{"compound": "tetragonal chromium niobate", "space_group": "I-4m2", "method": "r2SCAN+U shifted to the HSE06 gap", "long-wavelength limit of the optical refractive index n∞": 2.26, "high-frequency dielectric constant ε∞": 5.09, "589 nm refractive index": 2.38, "Δn (long-wavelength limit)": 0.048, "birefringence value (Δn) at λ = 589 nm": 0.008, "photon energy at which the direct absorption coefficient reaches 1 μm⁻¹ [eV]": 2.31}
{"compound": "monoclinic MnPt2Cu6", "space_group": "C2/m", "method": "DFT (r2SCAN)", "density of electronic states at εF [per eV per atom]": 0.32}